Calculated properties

am-InGaZnO₄, O atom (bonded to 1 Ga and 3 Zn; 3.97 Å from the defect) at interstitial H (charge +1; as a hydroxyl; nearest metals Zn at 2.4 Å, Zn at 2.5 Å, Zn at 2.5 Å, In at 2.7 Å and Ga at 2.9 Å)
functional: r²SCAN
remark: not checked against measurements; a learned potential made the glass; without the cell's charged background, about 0.2 eV higher per unit of positive charge; with the core hole its sign may differ
initial-state ΔBE(O 1s) vs. the O mean in the defect-free film: 0.46 eV
O 1s binding energy shift in the initial-state approximation, relative to the same atom without the defect: 0.12 eV